With r2SCAN+rVV10 with HSE06 band edges, we obtain for YAlO₃(110) (Pnma) deposited on Bi₂TeO₆(110) (Cmce) a valence band offset (YAlO₃ relative to Bi₂TeO₆) of -0.310 eV and a conduction band offset (YAlO₃ relative to Bi₂TeO₆) of 4.08 eV.
Calculations on double-layer AlTe with r2SCAN+rVV10 (remark: this method failed a lab check: work of separation) yield a work of adhesion of 0.218 J/m^2.
With r2SCAN+rVV10, we obtain for In(101) (I4/mmm) grown on AgInS₂(101) (I4̄2d) (remark: this method failed a lab check: work of separation) an interfacial work of separation of 0.787 J/m^2.
With r2SCAN+rVV10, we obtain for MgMoN₂(0001) (P6₃/mmc) grown on ZnP₂(001) (P4₃2₁2) an interfacial work of separation of 1.10 J/m^2, a shortest interatomic distance across the interface of 2.05 Å and an interfacial dipole of -0.525 eV.
With r2SCAN+rVV10 with HSE06 band edges, we obtain for Re(0001) on Ti-ended PbTiO3(100) (tetragonal perovskite structure) a barrier height ΦBn of 0.790 eV.
Calculations on the Ge–MgSSe (6.25% Se) heterointerface, (110) orientation, at the in-plane lattice constant of GaAs with HSE06 + spin-orbit coupling (remark: this method failed a lab check: barrier for electrons) yield a conduction band offset (MgS₀.₉₃₇₅Se₀.₀₆₂₅ relative to Ge) of 0.481 eV.
Calculations on CaF₂(110) (Fm3̄m) grown on CuGaS₂(101) (I4̄2d), fit 2 with r2SCAN+rVV10 yield an interfacial work of separation of 0.531 J/m^2, a shortest interatomic distance across the interface of 1.85 Å and an interfacial dipole of -1.81 eV.
With r2SCAN+rVV10, we obtain for Pt(001) on KMgF3(110) (cubic perovskite structure) an interfacial separation of 2.13 Å.
With a dielectric-dependent hybrid + spin-orbit coupling, we obtain for the NaSbO₃–BiAlO₃ heterointerface, (001) orientation, at the in-plane lattice constant of CaTiO₃ a valence band offset (NaSbO₃ relative to BiAlO₃) of -1.82 eV, a theoretical Eg(NaSbO₃) of 3.93 eV and a theoretical Eg(BiAlO₃) of 2.74 eV.
With HSE06 with spin-orbit coupling where it matters, over all directions, we obtain for TlPbBiMg₃In₂O₁₂ in R3 (carriers: electrons) an electron effective mass m* of 0.29 mₑ.
Calculations on Ge(100) (Fd3̄m) grown on SiC₂N₄(100) (Pn3̄m), fit 2 with r2SCAN+rVV10 yield an interfacial work of separation of 0.606 J/m^2, a shortest interatomic distance across the interface of 1.89 Å and an interfacial dipole of -0.563 eV.
Calculations on Ti(101̄0) (P6₃/mmc) grown on SiC(110) (F4̄3m) with r2SCAN+rVV10 yield a shortest interatomic distance across the interface of 2.13 Å and an interfacial dipole of -0.983 eV.
Calculations on Ti₃Al(101̄0) (P6₃/mmc) grown on PbO(100) (Pbcm) with r2SCAN+rVV10 (remark: this method failed a lab check: work of separation) yield an interfacial work of separation of 1.17 J/m^2.
Calculations on InAs(001) with a WC overlayer with r2SCAN yield a specific interface energy γi of 2.53 J/m^2.
With HSE06 with independent particles, at 589 nm, we obtain for CaLuThB3N6 in P-1 (wavelength: 589) a refractive index n at 589 nm from the HSE06 band structure (below the direct band gap) of 2.34 and a birefringence Δn at 589 nm from the HSE06 band structure (for a photon energy below the direct gap) of 0.137.
Calculations on Pnma BeAl2O4(100) on Cmce Bi2TeO6(110) with r2SCAN+rVV10 with HSE06 band edges yield a valence band offset (BeAl₂O₄ relative to Bi₂TeO₆) of 0.125 eV and a conduction band offset (BeAl₂O₄ relative to Bi₂TeO₆) of 5.57 eV.
Calculations on PbI₂(0001) (P6₃mc) [4H polytype] grown on LaBr₃(101̄0) (P6₃/m) with r2SCAN+rVV10 yield an interfacial work of separation of 0.158 J/m^2, a shortest interatomic distance across the interface of 3.78 Å and an interfacial dipole of -0.184 eV.
Calculations on TiO₂(101) (P4₂/mnm) deposited on BaI₂(001) (Pnma) with r2SCAN+rVV10 with HSE06 band edges yield a valence band offset (TiO₂ relative to BaI₂) of -1.25 eV and a conduction band offset (TiO₂ relative to BaI₂) of -1.77 eV.
Calculations on P63mc AlN(11-20) on F-43m SiGe(110) with r2SCAN+rVV10 yield an interfacial work of separation of 1.93 J/m^2, a shortest interatomic distance across the interface of 1.79 Å and an interfacial dipole of -1.22 eV.
Calculations on MoN(101̄1) (P6₃mc) grown on Nb(110) (Im3̄m) with r2SCAN+rVV10 yield an interfacial work of separation of 4.62 J/m^2, a shortest interatomic distance across the interface of 1.98 Å and a ΔΦ (MoN relative to Nb) of -0.761 eV.
Calculations on LiBr(100) (Fm3̄m) grown on CsS(101) (Immm) with r2SCAN+rVV10 yield an interfacial work of separation of 0.146 J/m^2, a shortest interatomic distance across the interface of 3.65 Å and an interfacial dipole of 0.691 eV.
With r2SCAN+rVV10, we obtain for Xe(110) (Fm3̄m) grown on AgAlTe₂(110) (I4̄2d) an interfacial work of separation of 0.177 J/m^2, a shortest interatomic distance across the interface of 3.86 Å and an interfacial dipole of -0.202 eV.
With r2SCAN+rVV10 with HSE06 band edges, we obtain for F-43m CdTe(110) on I4/mmm Rb2CaH4(001) a valence band offset (CdTe relative to Rb₂CaH₄) of 1.72 eV and a conduction band offset (CdTe relative to Rb₂CaH₄) of -1.42 eV.
Calculations on R-3m RbSmO2(10-14) on F-43m GaN(110) with r2SCAN+rVV10 with HSE06 band edges (remark: 4f levels left out) yield a valence band offset (RbSmO₂ relative to GaN) of -0.417 eV and a conduction band offset (RbSmO₂ relative to GaN) of 1.46 eV.
Calculations on Nb₅Si₃(100) (I4/mcm) grown on BaTe(100) (Fm3̄m) with r2SCAN+rVV10 yield a shortest interatomic distance across the interface of 2.90 Å.
Calculations on the BaLa/amorphous HfO₂ interface with r2SCAN (remark: a learned potential made the glass) yield a vacuum WF of the gate electrode with the dielectric removed of 2.36 eV.
Calculations on the MoS₂/ZrS₂ vdW heterojunction with r2SCAN+rVV10 yield an adhesion energy of 15.6 meV/Å², an interlayer spacing of 3.32 Å and an interfacial dipole of -0.0259 eV.
Calculations on Ge0.875Sn0.125/Si on Si0.375Ge0.625(110) with HSE06 + spin-orbit coupling yield a valence band offset (Ge₀.₈₇₅Sn₀.₁₂₅ relative to Si) of 1.01 eV, a theoretical Eg(Ge₀.₈₇₅Sn₀.₁₂₅) of 0.127 eV and a theoretical Eg(Si) of 0.937 eV.
With r2SCAN+rVV10, we obtain for GaS(0001) (P6₃/mmc) grown on Bi₂Te₂S(0001) (R3̄m) an interfacial work of separation of 0.209 J/m^2, a shortest interatomic distance across the interface of 3.67 Å and an interfacial dipole of -0.00332 eV.
With r2SCAN, we obtain for YBiHf₂O₈ in P1 a formation energy per atom of -2.97 eV/atom.
With r2SCAN+rVV10 with HSE06 band edges, we obtain for BaF₂(111) (Fm3̄m) deposited on CaMoO₄(112) (I4₁/a), fit 2 a valence band offset (BaF₂ relative to CaMoO₄) of -1.62 eV and a conduction band offset (BaF₂ relative to CaMoO₄) of 2.39 eV.
Calculations on Fm-3m BaSe(100) on P-3m1 BaMg2Sb2(10-11) with r2SCAN+rVV10 yield an interfacial work of separation of 0.717 J/m^2, a shortest interatomic distance across the interface of 2.68 Å and an interfacial dipole of -0.761 eV.